With ωB97M-V//ωB97X-D3(BJ), we obtain for e + HfCl2(OH) → Cl + HfCl(OH)+ + 2e (dissociative ionization, gas phase) (remark: not checked against measurements) a minimum energy thermochemically required for the reaction at 0 K of 12.22 eV. Calculations on a substitutional Pt impurity at the Al site in tetragonal copper dialuminide (I4/mcm) (rich conditions defined by equilibrium with the elemental solids or by vacancy formation energies falling to zero, other intermetallic or compound phases disregarded) with PBEsol on r²SCAN geometries (remark: not checked against measurements) yield a dissolution energy of Pt from bulk Pt (Cu-rich) of -1.00 eV and a dissolution energy of Pt from bulk Pt (Al-rich) of -0.74 eV. With hybrid DFT (HSE06), we obtain for Hf0.5Zr0.5O2 in the polar orthorhombic Pca2_1 structure with Gd replacing 3.12% and Ga replacing 3.12% of the cations, charge-balanced by vacancies on 1.56% of the O sites (0 GPa, Hf15Zr15GdGaO63 quasirandom supercell, single configuration) (remark: not checked against measurements) a lattice constant a of 5.256 angstrom, a lattice constant b of 5.055 angstrom and a lattice constant c of 5.087 angstrom. Calculations on the Σ3 (22-1)/(001)[1-10] asymmetric tilt grain boundary in rock-salt TiN with DFT (r2SCAN) (remark: not checked against measurements) yield a Griffith work of fracture to the crystal's plain, relaxed surfaces of 2.34 J/m2 and a single-crystal cleavage work parallel to the boundary planes of 4.64 J/m2. With RPBE-D3//r²SCAN+rVV10, we obtain for InCl3 on mono-Cl-terminated Si(100)-(2×1), both dimer atoms carrying one Cl each (molecular adsorbate, areal density 0.85 nm⁻²) (remark: not checked against measurements; counts from the monomer, though the vapour can be largely dimers) an adsorption energy (negative if bound) of -0.36 eV. Calculations on an O atom (bonded to 3 Ga; 3.01 Å from the defect) at an O vacancy holding one H (charge -1; as H on metal; the missing O was bonded to 3 Ga; nearest metals Ga at 1.3 Å, Ga at 1.8 Å, Ga at 2.5 Å, Ga at 3.0 Å and Ga at 3.1 Å) in amorphous Ga2O3 with DFT (r2SCAN) (remark: such values missed their lab check; a learned potential made the glass; metals trap two of the electrons, and in HSE06 such forms are almost never as stable as charge +1) yield an electric quadrupole coupling constant C_Q of the O-17 nucleus of 5.65 MHz and an electric field gradient asymmetry parameter of 0.67. Calculations on a substitutional Si impurity at the Y site neighboring a vacant Y site in bixbyite yttrium sesquioxide (charge -2, C1 symmetry, local vibrational mode: the highest of 4, mainly a stretch of O-Si) with PBEsol at r²SCAN's lattice (remark: its lab check passed, but had no case like this) yield a harmonic frequency ω of 841 1/cm. With DFT (r2SCAN), we obtain for trigonal silicon(IV) oxide (P3_121) (α-quartz type, equibiaxial tensile strain in the (0001) plane, relaxed along the plane normal) a d(Si–O) of the most stretched bond at biaxial strain ε = 0% of 1.617 angstrom, a d(Si–O) of the most stretched bond at biaxial strain ε = 0.8% of 1.617 angstrom, a d(Si–O) of the most stretched bond at biaxial strain ε = 2% of 1.617 angstrom, a d(Si–O) of the most stretched bond at biaxial strain ε = 4% of 1.617 angstrom, a d(Si–O) of the most stretched bond at biaxial strain ε = 5% of 1.617 angstrom and a d(Si–O) of the most stretched bond at biaxial strain ε = 5.5% of 1.617 angstrom. Calculations on the reaction Ni(CH3N(CH3)CH2C(CH3)O)* → Ni* + CH3N(CH3)CH2C(CH3)O* on Ni-terminated δ-Ni2Si(100) (axes b < a < c) with r²SCAN+rVV10//rev-vdW-DF2 (remark: the same calculation in rev-vdW-DF2 missed its lab check; no saddle, as the path falls straight to the products) yield a barrier along the proposed path, relative to the adsorbed reactant of 0.49 eV. With r²SCAN+rVV10, we obtain for cation-codoped polar orthorhombic HfO2 containing Si (6.25% of cation sites) and Ce (6.25% of cation sites) (0 GPa, Hf28Si2Ce2O64 quasirandom supercell, single configuration) (remark: not checked against measurements) a lattice constant a of 5.280 angstrom, a lattice constant b of 5.041 angstrom and a lattice constant c of 5.053 angstrom. With r²SCAN + T-matrix and Boltzmann transport, we obtain for a substitutional Fe impurity at the Ga site in rhombohedral IGZO (R3m) (modeled as ordered, net defect charge +1 e, 2S = 4, defects at 1 × 10²⁶ m⁻³, scattering by free carriers omitted) (remark: this method missed its lab check on dopants that give free carriers; the defect's scattering is probably a little low; leaves out scattering by the defect's spin or reorientation; the change in the bonds probably reaches beyond the atoms calculated; the real, disordered material conducts heat much less well) a lattice thermal conductivity perpendicular to the c axis at room temperature of 26.2 W/mK and a c-axis lattice thermal conductivity κL at room temperature of 19.3 W/mK. Calculations on an O vacancy–NH complex near the amorphous SiO2/amorphous InGaZnO4 interface (model 2) (1.3 angstroms inside the InGaZnO4 (amorphous) from interface 2) with DFT (r2SCAN) (remark: one site in one model; the glass itself may hold the carrier; includes a wider rearrangement of the stack; its depth differs with its charge; the same calculation in HSE06 missed its lab check) yield an ε(+2/0) − E_VBM, a-InGaZnO4 of 0.52 eV. With a collision-limit estimate on CCSD(T)//PBE0-D3(BJ), we obtain for the gas-phase reaction In(acnac) → In + acnac (acnac: 4-methylamino-3-penten-2-onato) (remark: not checked against measurements; spin-orbit coupling is treated only roughly) a log10 of an upper bound on the high-pressure rate constant in s⁻¹ at 200 °C of -21.0, a log10 of an upper bound on the high-pressure rate constant in s⁻¹ at 300 °C of -14.4 and a log10 of an upper bound on the high-pressure rate constant in s⁻¹ at 400 °C of -9.7. With r²SCAN+rVV10, we obtain for the RhAl(110)/w-GaN(0001)/RhAl(110) heterostructure under short-circuit boundary conditions (t = 8 cation planes, RhAl (CsCl type) strained to film, abrupt, single-domain, planes numbered along +P) (remark: not checked against measurements; the electrode is strained by up to 7.4%) an out-of-plane polar offset Δz(cation–anion) at cation plane 7 of 0.65 angstrom and an out-of-plane polar offset Δz(cation–anion) at cation plane 8 of 0.69 angstrom. Calculations on bcc Mo Σ33 (33.6°) asymmetric grain boundary (-2 -13 5)/(-3 -3 2) with an O interstitial (stability rank 28 (of 90 sites, from the most stable down) by ML interatomic potential, 0.72 solute atoms per nm² of area) with DFT (PBEsol) (remark: not checked against measurements) yield a solute energy relative to that at its most favourable site in bulk Mo (negative values indicate a segregation tendency) of -2.08 eV. With LC-ωPBE-D3(BJ)/SMD//B3LYP-D4, we obtain for the aqueous-phase hydrolysis of the Si-C linkage by water in the Si(NH2)3-CH2SiH3 cluster representing SiCN (associative mechanism, in pure water, 3 extra water molecules treated explicitly) (remark: this method missed its lab check) a ΔGPC relative to isolated reactants (T = 25 °C) of -101.5 kJ/mol. With harmonic transition-state theory on optB88-vdW//rev-vdW-DF2, we obtain for the reaction H2O* + O* → 2 OH* on Si-terminated hexagonal MoSi2(10-11) (remark: the same calculation in rev-vdW-DF2 missed its lab check on barriers) a base-10 logarithm of the per-site forward rate constant in s⁻¹ at 200 °C and unit coverages of 12.7, a base-10 logarithm of the per-site forward rate constant in s⁻¹ at 300 °C and unit coverages of 12.6, a base-10 logarithm of the per-site forward rate constant in s⁻¹ at 400 °C and unit coverages of 12.5 and a 300 °C reverse rate constant per site at unit coverages, log10(k/s⁻¹) of 5.0. Calculations on a surface Ru atom (bonded to 9 Ru, and to O of the adsorbate; 1.2 Å below the adsorbate-free surface's top heavy atom) beside intact adsorbed tBuCOOH on 0.25 ML O(hcp)/Ru(0001)-(2×2) (adsorbate coverage of 0.99 per nm²) with r²SCAN on r²SCAN+rVV10 geometries yield an atoms-in-molecules (AIM) charge on Ru in the ground state of 0.19 e and a final-state partial charge on Ru from Bader analysis, including the charge of the core hole of -0.12 e. With DD-r²SCAN, we obtain for a substitutional Mg impurity at the Hf site in monoclinic hafnium(IV) oxide (P2_1/c) (overall spin moment 2 μB when the defect charge is +2, 1 μB when it is +1) (remark: the same atoms are lower as another defect) a generalised configuration coordinate offset ΔQ between the +2 and +1 charge states of 3.44 amu^½ Å and a max. atomic displacement, +2/+1 of 0.15 angstrom. With rev-vdW-DF2, we obtain for the reaction Rh(EtCp)(cod)* → Rh(cyclo[CH2CH2CHCHCH2CHCHCH])(EtCp)* + H* on Rh(211) (cod: 1,5-cyclooctadiene) (remark: the barrier may be far too high, as the path may not begin at the reactant's lowest pose) a d(C–H) at the transition state for the bond being cleaved of 1.56 angstrom, a magnitude of the TS imaginary frequency with the slab atoms held fixed of 617 1/cm, a net charge on the adsorbate at the saddle point (Bader partitioning) of -0.32 e and a ZPVE correction to the forward barrier height of -0.27 eV. Calculations on the reaction CH2CHCCH2* → CH2CCHCH* + H* on Ir(111) with r²SCAN+rVV10//rev-vdW-DF2 (remark: the same calculation in rev-vdW-DF2 missed its lab check) yield an activation energy from the adsorbed reactant of 0.60 eV. Calculations on aqueous B-N scission with H3PO4 as the etching species (B(OH)2-NHSiH3 cluster for SiBN) (with 3 extra explicit water molecules and 1 M etchant, via an associative route) with LC-ωPBE-D3(BJ)/SMD//B3LYP-D4 (remark: this method missed its lab check) yield a free energy of activation ΔG_act (25 °C, max. rise from reactants or any prior minimum) of 51.4 kJ/mol and a log10 of the per-bond transition state theory rate in s⁻¹ at 25 °C in 1 M etchant of 3.8. Calculations on F migration by the interstitial mechanism in Mo3Al (Pm-3n) with RPBE + harmonic transition-state theory on rescaled r²SCAN geometries and vibrations (remark: not checked against measurements) yield a log10 of the diffusion coefficient in m²/s at 100 °C of -10.3, a log10 of the diffusion coefficient in m²/s at 400 °C of -8.8, a log10 of the diffusion coefficient in m²/s at 800 °C of -8.1, an activation energy for diffusion from the Arrhenius slope at 400 °C of 0.25 eV and a log10 D0 (D0 in m²/s, T = 400 °C) of -6.9. With r²SCAN-D4/SMD//B3LYP-D4, we obtain for aqueous Al-O scission with HF as the etching species (AlF2(H2O)-OAl(OH)2(H2O) cluster for Al2O3) (3 extra explicit H2O, [etchant] = 1 M, incoming ligand coordinates to the metal first) (remark: this method missed its lab check; the metal has fewer neighbors than in many solids, so may react far more easily than its film; the metal may hold too few waters; ωB97M-V's barriers on metals are below measured ones; forms with a further bridge, which can be much lower, were left out) a free energy of activation ΔG_act (25 °C, max. rise from reactants or any prior minimum) of 26.5 kJ/mol and a log10 of the per-bond transition state theory rate in s⁻¹ at 25 °C in 1 M etchant of 8.2.